Computed values

Task: estimate the TASK on r2SCAN+rVV10 geometries result for an orthorhombic (Pca2_1) Hf0.5Zr0.5O2(001) ferroelectric capacitor with Mo(110) electrodes at zero bias (8 cation layers thick, ordered alloy under +2% biaxial strain, bcc Mo strained to match the film, abrupt interfaces, single domain, polarization relative to cubic fluorite) (remark: not checked against measurements).
Answer: out-of-plane electric field E_film (negative if opposed to the polarization P) -0.6 MV/cm

Task: estimate the optB88-vdW//r2SCAN+rVV10 result for the reaction Mo(NtBu)2(NMe2)2 → Mo(NtBu)2(NMe2)* + NMe2* (Mo(NtBu)2(NMe2)2 = bis(tert-butylimido)bis(dimethylamido)molybdenum) on W(110) (clean surface) (simulation cell cross-section 1.48 nm²) (remark: not checked against measurements).
Answer: E(adsorbed products) − E(separated reactants) -5.35 eV

Q: What does r2SCAN give for an In atom (bonded to 5 O; to 6 O without the defect; 2.13 Å from the defect) at an O vacancy (charge 0; the missing O was bonded to 4 In; nearest metals In at 1.5 Å, In at 2.1 Å, In at 2.2 Å, In at 2.6 Å and Zn at 3.7 Å) in a-InGaZnO (In:Ga:Zn = 5:1:6) (remark: such values missed their lab check, which had only other elements; a learned potential made the glass)?
A: The ¹¹⁵In nuclear quadrupole coupling constant (C_Q) is -183 MHz and the quadrupole asymmetry parameter η is 0.70.

Task: estimate the r2SCAN-D4//ωB97X-D3(BJ) result for F⁺ fragment ion production via e⁻ + ZrOF → ZrO + F⁺ + 2e⁻ in the gas phase (remark: not checked against measurements; a ground state's spin is unsure).
Answer: thermochemical threshold at 0 K 23.93 eV

Q: What does LAK ΔSCF on r2SCAN geometries give for an O atom (neighbours In at 2.10 Å (which has 5 O), In at 2.13 Å (5 O), In at 2.18 Å (6 O); 2.51 Å from the defect) at interstitial H (charge -1; as H on metal; nearest metals Zn at 1.7 Å, Zn at 1.7 Å, Ga at 2.2 Å, In at 2.8 Å and In at 3.0 Å) in amorphous InGaZnO4 (remark: not checked against measurements; a learned potential made the glass; usually not the lowest form at this charge; without the cell's charged background, about 0.2 eV higher per unit of positive charge)?
A: The ΔEB(O 1s) with respect to the pristine-film O average is -1.22 eV.

Q: What does r2SCAN give for V_S at the I2 basal-plane stacking fault on (0001) in CdS (P63mc) (charge state 0)?
A: The V_rel (far from the fault) is -35.1 Å3.

Task: estimate the scalar-relativistic r2SCAN result for an isolated system of one neutral lithium atom and one neutral gallium atom (lowest electronic state found, relative to the separated-atom limit) (remark: not checked against measurements).
Answer: pair potential V(r) at r = 2.2 Å -0.650 eV

Q: What does r2SCAN ΔSCF on r2SCAN+rVV10 geometries give for a surface Ru atom (bonded to 9 Ru, and to O of the adsorbate; level with the adsorbate-free surface's top heavy atom; one of 2 alike) beside intact adsorbed SO2 on bare Ru(0001) (coverage 0.99 per nm²)?
A: The Ru 3d5/2 binding energy (referenced to the Fermi level, calibrated to one measured line) is 279.86 eV, the Ru 3d5/2 binding energy shift relative to the substrate peak is -0.14 eV, the initial-state Ru 3d5/2 chemical shift referenced to the substrate signal is -0.07 eV and the relaxation contribution to the Ru 3d5/2 chemical shift with respect to the substrate peak is -0.07 eV.

Q: What does ωB97M-V/SMD//B3LYP-D4 give for Ge–Si bond cleavage in Ge(SiH3)(OH)2-SiH3 (SiGe cluster model) by HF with HCl in aqueous solution (microsolvated by 3 additional H2O, c(preassociated etchant) = 1 mol/L, associative path) (remark: this method missed its lab check)?
A: The G(reactant complex) − G(separated reactants) at 25 °C is 6.7 kJ/mol, the ΔG‡(TS1) vs. separated reactants (Ge–F formation + H transfer, 25 °C) is 17.1 kJ/mol, the Gibbs free energy of the intermediate (adduct) relative to the separated reactants at 25 °C is -4.7 kJ/mol, the free-energy change from the separated reactants to the second transition state (Ge–Si bond scission accompanied by hydrogen transfer) at 25 °C is 150.6 kJ/mol and the ΔG of the product complex vs. separated reactants (25 °C) is -30.8 kJ/mol.

Q: What does HISS give for O vacancy near the amorphous SiO2/amorphous InGaZnO4 interface (model 2) (site with 2 Ga and 1 Zn neighbors in amorphous InGaZnO4, 3.2 Å away from interface 1) (remark: one site in one model; a nearby site is lower; a lower state of another sort isn't counted; not converged with the cell's size; a lower structure may be missing; the same calculation in HSE06 missed its lab check)?
A: The effective correlation energy U_eff at charge state +1 is -0.18 eV.

Q: What does PBEsol at r2SCAN's lattice give for H at an interstitial site in rhombohedral AlLaO3 (R-3c) (charge +1, C1 symmetry, local vibrational mode: the highest of 3, mainly a stretch of O-H) (remark: rough, as the stretch pulls hard on its neighbours)?
A: The harmonic frequency ω is 3008 cm^-1.

Q: What does PBEsol + Boltzmann transport give for D022 Al3Ti (I4/mmm) (D022 structure) (remark: the same calculation in r2SCAN missed its lab check)?
A: The EMFP at 295 K, ∥ a (ρλ product / phonon-limited resistivity) is 14.7 nm, the EMFP at 295 K, ∥ c (ρλ product / phonon-limited resistivity) is 14.7 nm, the a-axis electron mean free path at 295 K (current-weighted average) is 15.9 nm and the c-axis electron mean free path at 295 K (current-weighted average) is 15.2 nm.

Task: estimate the TASK result for near-interface oxygen vacancy in a-HfO2/a-InGa3Zn2O8 (d = 0.7 Å from interface 1 into a-InGa3Zn2O8, first shell 1 Ga / 1 Hf / 1 Zn) (remark: one site in one model; a metastable level in HSE06; the glass itself may hold the carrier; includes a wider rearrangement of the stack; not converged with the cell's size; the same calculation in HSE06 missed its lab check).
Answer: (+1/0) charge transition level above the a-InGa3Zn2O8 VBM 1.78 eV

Task: estimate the CCSD(T)//ωB97X-D3(BJ) result for gaseous Rh(C2H4)(CO) (name: carbonyl(ethylene)rhodium) (remark: not checked against measurements).
Answer: vertical ionization energy 8.17 eV, E(neutral) − E(anion) with both at the neutral equilibrium geometry 1.56 eV, adiabatic electron affinity (EA_a) 1.79 eV and VDE of the anion 1.97 eV

Task: estimate the ωB97M-V//ωB97X-D3(BJ) result for the gas-phase dissociation InHEt2⁻ → InEt2 + H⁻ (remark: not checked against measurements).
Answer: dissociation energy at 0 K 2.61 eV

Q: What does r2SCAN ΔSCF on r2SCAN+rVV10 geometries give for a surface Hf atom (bonded to 3 O and 4 F, and to I of the adsorbate; 1.9 Å below the adsorbate-free surface's top heavy atom) beside reacted HfI4 (split into HfI3 (on F) and I (on Hf)) on fluorinated (-111) surface of monoclinic HfO2 with 18.3 F atoms per nm² (areal coverage of 0.76 per square nanometer) (remark: its lab check passed, but had no case like this; the surface is metastable, as it has a lower form; other products may be lower; less sure for a transition metal in a compound)?
A: The initial-state Hf 4f7/2 chemical shift referenced to the substrate signal is 0.63 eV.

Q: What does ωB97M-V//ωB97X-D3(BJ) give for gaseous CoCp⁻ (quartet, anion of: (cyclopentadienyl)cobalt) (remark: the doublet is spin-contaminated, so the true gap may differ much; a structure keeps a stray imaginary mode)?
A: The doublet-state electronic energy with respect to the quartet state is 0.15 eV.

Task: estimate the PBEsol + Landauer transport result for the hcp Ru(0001) / C11b Re2Al(103) junction (listed from the bottom up, matched at 18:6 surface cells, strained by up to 2.8%, close-packed rows parallel) (remark: the same calculation in r2SCAN missed its lab check on sharp joins of pure metals; an idealized interface; a lower structure may exist).
Answer: area-normalized resistance 1.48 fΩ m², mean reflection coefficient for electrons arriving from the bottom Ru layer 76.7 %, mean electron reflection probability for incidence from the upper Re2Al 38.2 % and area-normalized Landauer conductance 0.3874 ×10¹⁵ S/m²

Task: estimate the ωB97X-D3(BJ) result for the reactant complex of the gas-phase protolysis TiBr4 + (CH3)3CNH2 → Ti((CH3)3CNH)Br3 + HBr (singlet).
Answer: interatomic distance R(Ti-Br) for the bond cleaved during the reaction 2.37 Å, Mayer bond index of the Ti-Br bond that the reaction cleaves 1.11, interatomic distance R(H-N) for the bond cleaved during the reaction 1.02 Å, Mayer bond index of the H-N bond that the reaction cleaves 0.95, separation of the titanium and nitrogen atoms between which the reaction forms a bond 2.31 Å and Ti-N MBO (bond formed on reaction) 0.43

Task: estimate the HSE06 on r2SCAN geometries result for Bi-doped 3C-SiC (F-43m, 7.6×10²⁰ cm⁻³, 1.56% of C sites substituted) (periodically repeated neutral dopants, lattice constants fixed at the undoped r2SCAN values, no SOC) (remark: this method missed its lab check).
Answer: calculated shift in band-gap energy when the undoped host is given as many electrons, balanced by a uniform positive background charge -0.034 eV, electron effective mass from the plasma frequency (undoped host in jellium, same n) 0.332 mₑ and unscreened plasma frequency of the undoped host with the same number of electrons in a jellium background 1.77 eV

Q: What does LAK on r2SCAN geometries give for an O atom (bonded to 3 In; 3.97 Å from the defect) at interstitial H (charge -1; as H on metal; nearest metals In at 1.9 Å, In at 1.9 Å, In at 2.6 Å, In at 2.6 Å and In at 3.8 Å) in In2O3 in the amorphous state (remark: such values missed their lab check; a learned potential made the glass; usually not the lowest form at this charge)?
A: The C_Q(¹⁷O) is 4.74 MHz.

Task: estimate the ωB97M-V//ωB97X-D3(BJ) result for the gas-phase dissociation InMe2Br⁻ → InMe2 + Br⁻ (remark: not checked against measurements).
Answer: dissociation energy at 0 K 1.41 eV

Q: What does optB88-vdW//rev-vdW-DF2 give for cyclo[CH2CH2CH2CHCH] adsorbed on Si-terminated Mo5Si3(110) (remark: the same calculation in rev-vdW-DF2 missed its lab check on binding energies)?
A: The free energy of adsorption with harmonic vibrational contributions at 200 °C and 10 Pa is -0.15 eV, the free energy of adsorption with harmonic vibrational contributions at 300 °C and 10 Pa is 0.13 eV and the free energy of adsorption with harmonic vibrational contributions at 400 °C and 10 Pa is 0.41 eV.

Q: What does ωB97M-V//ωB97X-D3(BJ) give for the gas-phase dissociation dmamp → (CH3)2NCH2C(CH3)2 + O (parent molecule: 1-dimethylamino-2-methyl-2-propoxyl radical) (remark: not checked against measurements)?
A: The bond cleavage energy at 0 K is 3.96 eV.